B6Ba3H2O13 (space group Pc, monoclinic) / r²SCAN shifted to the HSE06 gap / photon energy at which the direct absorption coefficient reaches 1 μm⁻¹ 7.08 eV / theoretical onset energy in excess of the band gap E_g 0.47 eV / photon energy at which the direct absorption coefficient reaches 10 μm⁻¹ 7.76 eV / direct contribution to the absorption coefficient at 589 nm 0.00 per μm / photovoltaic efficiency limit of a 0.5 μm film from direct optical transitions 0.0 %
F6SiV (space group R-3, rhombohedral) / r²SCAN+U shifted to the HSE06 gap / photon energy at which the direct absorption coefficient reaches 1 μm⁻¹ 5.23 eV / theoretical onset energy in excess of the band gap E_g 0.21 eV / photon energy at which the direct absorption coefficient reaches 10 μm⁻¹ 10.15 eV / direct contribution to the absorption coefficient at 589 nm 0.00 per μm / photovoltaic efficiency limit of a 0.5 μm film from direct optical transitions 0.0 %
Cu3Mg3(AsO4)4 (space group P21/c) / r²SCAN shifted to the HSE06 gap / photon energy at which the direct absorption coefficient reaches 1 μm⁻¹ 3.82 eV / theoretical onset energy in excess of the band gap E_g 0.14 eV / photon energy at which the direct absorption coefficient reaches 10 μm⁻¹ 3.96 eV / direct contribution to the absorption coefficient at 589 nm 0.00 per μm / photovoltaic efficiency limit of a 0.5 μm film from direct optical transitions 0.2 %
C15H11IO4 (space group P-1, triclinic) / r²SCAN+rVV10 shifted to the HSE06 gap / photon energy at which the direct absorption coefficient reaches 1 μm⁻¹ 3.70 eV / theoretical onset energy in excess of the band gap E_g 0.03 eV / photon energy at which the direct absorption coefficient reaches 10 μm⁻¹ 3.93 eV / direct contribution to the absorption coefficient at 589 nm 0.00 per μm / photovoltaic efficiency limit of a 0.5 μm film from direct optical transitions 0.6 %
O13P2Pb8 (space group C2/m, monoclinic) / r²SCAN+rVV10 shifted to the HSE06 gap / photon energy at which the direct absorption coefficient reaches 1 μm⁻¹ 3.41 eV / theoretical onset energy in excess of the band gap E_g 0.39 eV / photon energy at which the direct absorption coefficient reaches 10 μm⁻¹ 4.10 eV / direct contribution to the absorption coefficient at 589 nm 0.00 per μm / photovoltaic efficiency limit of a 0.5 μm film from direct optical transitions 1.5 %
Na2Np2O7 (space group P21/c, monoclinic) / r²SCAN shifted to the HSE06 gap / photon energy at which the direct absorption coefficient reaches 1 μm⁻¹ 3.63 eV / theoretical onset energy in excess of the band gap E_g 0.42 eV / photon energy at which the direct absorption coefficient reaches 10 μm⁻¹ 4.52 eV / direct contribution to the absorption coefficient at 589 nm 0.00 per μm / photovoltaic efficiency limit of a 0.5 μm film from direct optical transitions 0.9 %
Cs3H6KRb2 (space group C2/m, monoclinic) / r²SCAN+rVV10 shifted to the HSE06 gap / photon energy at which the direct absorption coefficient reaches 1 μm⁻¹ 3.49 eV / theoretical onset energy in excess of the band gap E_g 0.05 eV / photon energy at which the direct absorption coefficient reaches 10 μm⁻¹ 3.99 eV / direct contribution to the absorption coefficient at 589 nm 0.00 per μm / photovoltaic efficiency limit of a 0.5 μm film from direct optical transitions 1.3 %
I6Na2NpRb (space group R3, rhombohedral) / r²SCAN+rVV10 shifted to the HSE06 gap / photon energy at which the direct absorption coefficient reaches 1 μm⁻¹ 4.62 eV / theoretical onset energy in excess of the band gap E_g 1.01 eV / photon energy at which the direct absorption coefficient reaches 10 μm⁻¹ 4.77 eV / direct contribution to the absorption coefficient at 589 nm 0.00 per μm / photovoltaic efficiency limit of a 0.5 μm film from direct optical transitions 0.2 %
BGaNiO4 (space group Cmcm, orthorhombic) / r²SCAN+U shifted to the HSE06 gap / photon energy at which the direct absorption coefficient reaches 1 μm⁻¹ 5.31 eV / theoretical onset energy in excess of the band gap E_g 0.72 eV / photon energy at which the direct absorption coefficient reaches 10 μm⁻¹ 5.62 eV / direct contribution to the absorption coefficient at 589 nm 0.00 per μm / photovoltaic efficiency limit of a 0.5 μm film from direct optical transitions 0.0 %
Li3GdAt6 (space group C2) / r²SCAN+rVV10 shifted to the HSE06 gap / photon energy at which the direct absorption coefficient reaches 1 μm⁻¹ 3.52 eV / theoretical onset energy in excess of the band gap E_g 0.23 eV / photon energy at which the direct absorption coefficient reaches 10 μm⁻¹ 4.36 eV / direct contribution to the absorption coefficient at 589 nm 0.00 per μm / photovoltaic efficiency limit of a 0.5 μm film from direct optical transitions 1.1 %
I6K2MnPb (space group R-3, rhombohedral) / r²SCAN+U+rVV10 shifted to the HSE06 gap / photon energy at which the direct absorption coefficient reaches 1 μm⁻¹ 3.33 eV / theoretical onset energy in excess of the band gap E_g 0.17 eV / photon energy at which the direct absorption coefficient reaches 10 μm⁻¹ 3.49 eV / direct contribution to the absorption coefficient at 589 nm 0.00 per μm / photovoltaic efficiency limit of a 0.5 μm film from direct optical transitions 2.1 %
BiGeO5Y (space group Pbca, orthorhombic) / r²SCAN shifted to the HSE06 gap / photon energy at which the direct absorption coefficient reaches 1 μm⁻¹ 5.04 eV / theoretical onset energy in excess of the band gap E_g 0.20 eV / photon energy at which the direct absorption coefficient reaches 10 μm⁻¹ 5.19 eV / direct contribution to the absorption coefficient at 589 nm 0.00 per μm / photovoltaic efficiency limit of a 0.5 μm film from direct optical transitions 0.0 %
AgLuO8S2 (space group P21/m, monoclinic) / r²SCAN shifted to the HSE06 gap / photon energy at which the direct absorption coefficient reaches 1 μm⁻¹ 5.90 eV / theoretical onset energy in excess of the band gap E_g 0.81 eV / photon energy at which the direct absorption coefficient reaches 10 μm⁻¹ 8.42 eV / direct contribution to the absorption coefficient at 589 nm 0.00 per μm / photovoltaic efficiency limit of a 0.5 μm film from direct optical transitions 0.0 %
YbYCl6 (space group C2) / r²SCAN+rVV10 shifted to the HSE06 gap / photon energy at which the direct absorption coefficient reaches 1 μm⁻¹ 3.56 eV / theoretical onset energy in excess of the band gap E_g 0.02 eV / photon energy at which the direct absorption coefficient reaches 10 μm⁻¹ 3.82 eV / direct contribution to the absorption coefficient at 589 nm 0.00 per μm / photovoltaic efficiency limit of a 0.5 μm film from direct optical transitions 1.0 %
O8P2RbU (space group P-3m1, trigonal) / r²SCAN+U shifted to the HSE06 gap / photon energy at which the direct absorption coefficient reaches 1 μm⁻¹ 4.18 eV / theoretical onset energy in excess of the band gap E_g 0.24 eV / photon energy at which the direct absorption coefficient reaches 10 μm⁻¹ 4.37 eV / direct contribution to the absorption coefficient at 589 nm 0.00 per μm / photovoltaic efficiency limit of a 0.5 μm film from direct optical transitions 0.0 %
FeO7P2Zn (space group P21/c, monoclinic) / r²SCAN+U shifted to the HSE06 gap / photon energy at which the direct absorption coefficient reaches 1 μm⁻¹ 4.36 eV / theoretical onset energy in excess of the band gap E_g 0.40 eV / photon energy at which the direct absorption coefficient reaches 10 μm⁻¹ 6.92 eV / direct contribution to the absorption coefficient at 589 nm 0.00 per μm / photovoltaic efficiency limit of a 0.5 μm film from direct optical transitions 0.0 %
Li6STe2 (space group I4/mmm, tetragonal) / r²SCAN shifted to the HSE06 gap / photon energy at which the direct absorption coefficient reaches 1 μm⁻¹ 3.77 eV / theoretical onset energy in excess of the band gap E_g 0.53 eV / photon energy at which the direct absorption coefficient reaches 10 μm⁻¹ 4.85 eV / direct contribution to the absorption coefficient at 589 nm 0.00 per μm / photovoltaic efficiency limit of a 0.5 μm film from direct optical transitions 0.5 %
Ac3CeNa4S8 (space group R-3m, rhombohedral) / r²SCAN+rVV10 shifted to the HSE06 gap / photon energy at which the direct absorption coefficient reaches 1 μm⁻¹ 5.16 eV / theoretical onset energy in excess of the band gap E_g 1.96 eV / photon energy at which the direct absorption coefficient reaches 10 μm⁻¹ 5.56 eV / direct contribution to the absorption coefficient at 589 nm 0.00 per μm / photovoltaic efficiency limit of a 0.5 μm film from direct optical transitions 0.6 %
Cu2F6Sr (space group C2/m, monoclinic) / r²SCAN shifted to the HSE06 gap / photon energy at which the direct absorption coefficient reaches 1 μm⁻¹ 4.91 eV / theoretical onset energy in excess of the band gap E_g 0.01 eV / photon energy at which the direct absorption coefficient reaches 10 μm⁻¹ 5.00 eV / direct contribution to the absorption coefficient at 589 nm 0.00 per μm / photovoltaic efficiency limit of a 0.5 μm film from direct optical transitions 0.0 %
O12Rb2Si4U (space group P-1, triclinic) / r²SCAN shifted to the HSE06 gap / photon energy at which the direct absorption coefficient reaches 1 μm⁻¹ 5.42 eV / theoretical onset energy in excess of the band gap E_g 0.58 eV / photon energy at which the direct absorption coefficient reaches 10 μm⁻¹ 5.57 eV / direct contribution to the absorption coefficient at 589 nm 0.00 per μm / photovoltaic efficiency limit of a 0.5 μm film from direct optical transitions 0.0 %
BiF5Pb (space group P1, triclinic) / r²SCAN shifted to the HSE06 gap with spin–orbit coupling / photon energy at which the direct absorption coefficient reaches 1 μm⁻¹ 5.01 eV / theoretical onset energy in excess of the band gap E_g 0.18 eV / photon energy at which the direct absorption coefficient reaches 10 μm⁻¹ 5.71 eV / direct contribution to the absorption coefficient at 589 nm 0.00 per μm / photovoltaic efficiency limit of a 0.5 μm film from direct optical transitions 0.0 %
C14H10Ag2N2O9 (space group C2/c, monoclinic) / r²SCAN+rVV10 shifted to the HSE06 gap / photon energy at which the direct absorption coefficient reaches 1 μm⁻¹ 3.60 eV / theoretical onset energy in excess of the band gap E_g 0.26 eV / photon energy at which the direct absorption coefficient reaches 10 μm⁻¹ 4.07 eV / direct contribution to the absorption coefficient at 589 nm 0.00 per μm / photovoltaic efficiency limit of a 0.5 μm film from direct optical transitions 0.9 %
AgBa7Ga5Se15 (space group P31c, trigonal) / r²SCAN+rVV10 shifted to the HSE06 gap / photon energy at which the direct absorption coefficient reaches 1 μm⁻¹ 3.09 eV / theoretical onset energy in excess of the band gap E_g 0.05 eV / photon energy at which the direct absorption coefficient reaches 10 μm⁻¹ 3.54 eV / direct contribution to the absorption coefficient at 589 nm 0.00 per μm / photovoltaic efficiency limit of a 0.5 μm film from direct optical transitions 3.6 %
α-AlF3 (space group R-3c) / r²SCAN shifted to the HSE06 gap / photon energy at which the direct absorption coefficient reaches 1 μm⁻¹ 10.99 eV / theoretical onset energy in excess of the band gap E_g 0.48 eV / photon energy at which the direct absorption coefficient reaches 10 μm⁻¹ 11.35 eV / direct contribution to the absorption coefficient at 589 nm 0.00 per μm / photovoltaic efficiency limit of a 0.5 μm film from direct optical transitions 0.0 %
Br8CsFe2Na (space group P-1, triclinic) / r²SCAN+U+rVV10 shifted to the HSE06 gap / photon energy at which the direct absorption coefficient reaches 1 μm⁻¹ 3.07 eV / theoretical onset energy in excess of the band gap E_g 0.09 eV / photon energy at which the direct absorption coefficient reaches 10 μm⁻¹ 3.22 eV / direct contribution to the absorption coefficient at 589 nm 0.00 per μm / photovoltaic efficiency limit of a 0.5 μm film from direct optical transitions 3.7 %
Cl8KNpPb2 (space group P2/m, monoclinic) / r²SCAN+rVV10 shifted to the HSE06 gap / photon energy at which the direct absorption coefficient reaches 1 μm⁻¹ 3.24 eV / theoretical onset energy in excess of the band gap E_g 0.20 eV / photon energy at which the direct absorption coefficient reaches 10 μm⁻¹ 4.30 eV / direct contribution to the absorption coefficient at 589 nm 0.00 per μm / photovoltaic efficiency limit of a 0.5 μm film from direct optical transitions 2.5 %
Br2HoI (space group C2/m, monoclinic) / r²SCAN+rVV10 shifted to the HSE06 gap (remark: 4f levels left out) / photon energy at which the direct absorption coefficient reaches 1 μm⁻¹ 4.57 eV / theoretical onset energy in excess of the band gap E_g 0.37 eV / photon energy at which the direct absorption coefficient reaches 10 μm⁻¹ 4.71 eV / direct contribution to the absorption coefficient at 589 nm 0.00 per μm / photovoltaic efficiency limit of a 0.5 μm film from direct optical transitions 0.0 %
GdFe(CN)6·4H2O (space group Cmcm) / r²SCAN+rVV10 shifted to the HSE06 gap / photon energy at which the direct absorption coefficient reaches 1 μm⁻¹ 3.04 eV / theoretical onset energy in excess of the band gap E_g 0.26 eV / photon energy at which the direct absorption coefficient reaches 10 μm⁻¹ 4.54 eV / direct contribution to the absorption coefficient at 589 nm 0.00 per μm / photovoltaic efficiency limit of a 0.5 μm film from direct optical transitions 1.9 %
BiCl4Gd3O4 (space group Amm2, orthorhombic) / r²SCAN shifted to the HSE06 gap / photon energy at which the direct absorption coefficient reaches 1 μm⁻¹ 5.49 eV / theoretical onset energy in excess of the band gap E_g 0.30 eV / photon energy at which the direct absorption coefficient reaches 10 μm⁻¹ 5.87 eV / direct contribution to the absorption coefficient at 589 nm 0.00 per μm / photovoltaic efficiency limit of a 0.5 μm film from direct optical transitions 0.0 %
BeCl2H6N2 (space group P21/c, monoclinic) / r²SCAN+rVV10 shifted to the HSE06 gap / photon energy at which the direct absorption coefficient reaches 1 μm⁻¹ 6.91 eV / theoretical onset energy in excess of the band gap E_g 0.04 eV / photon energy at which the direct absorption coefficient reaches 10 μm⁻¹ 7.67 eV / direct contribution to the absorption coefficient at 589 nm 0.00 per μm / photovoltaic efficiency limit of a 0.5 μm film from direct optical transitions 0.0 %
C2H8N6NiS2 (space group P21/c, monoclinic) / r²SCAN+rVV10 shifted to the HSE06 gap / photon energy at which the direct absorption coefficient reaches 1 μm⁻¹ 3.72 eV / theoretical onset energy in excess of the band gap E_g 0.09 eV / photon energy at which the direct absorption coefficient reaches 10 μm⁻¹ 5.50 eV / direct contribution to the absorption coefficient at 589 nm 0.00 per μm / photovoltaic efficiency limit of a 0.5 μm film from direct optical transitions 0.5 %
SrZnO2 (space group Pnma) / r²SCAN shifted to the HSE06 gap / photon energy at which the direct absorption coefficient reaches 1 μm⁻¹ 3.90 eV / theoretical onset energy in excess of the band gap E_g 0.05 eV / photon energy at which the direct absorption coefficient reaches 10 μm⁻¹ 4.74 eV / direct contribution to the absorption coefficient at 589 nm 0.00 per μm / photovoltaic efficiency limit of a 0.5 μm film from direct optical transitions 0.1 %